Calculated properties

L12 Pt3Al, (111) facet by r2SCAN (remark: on (111), nearest to Al and Pt) -> ΔE‡_diss(H2O*, r²SCAN) 0.46 eV, DFT-r2SCAN transition-state energy for bond cleavage in H2O -0.12 eV, E_ads(dissociated H2O, adjacent fragments, r2SCAN) -0.66 eV